Calculated properties

Compound, Space group, Functional, Shift in formation energy E_f due to the RPA correction [eV/atom]
δ-NbH₂, -, derived from our DFT code (r²SCAN) and from the RPA on formation and cohesion (on PBE's orbitals), 0.06
rhombohedral MgTiN₂, R3̄m, derived from our DFT code (r²SCAN) and from the RPA on formation and cohesion (on PBE's orbitals), 0.15
rock-salt TiN, Fm-3m, derived from ABINIT (r²SCAN) and from the RPA on formation and cohesion (on PBE's orbitals), 0.18
cubic Cs₂PtH₆, Fm3̄m, derived from our DFT code (r²SCAN) and from the RPA on formation and cohesion (on PBE's orbitals), 0.07
rhombohedral Ti₃NH₄, R3̄m, derived from our DFT code (r²SCAN) and from the RPA on formation and cohesion (on PBE's orbitals), 0.11
alpha-BeH₂, Ibam, derived from our DFT code (r²SCAN) and from the RPA on formation and cohesion (on PBE's orbitals), -0.02
hexagonal TiS, P6̄m2, derived from ABINIT (r²SCAN) and from the RPA on formation and cohesion (on PBE's orbitals), 0.04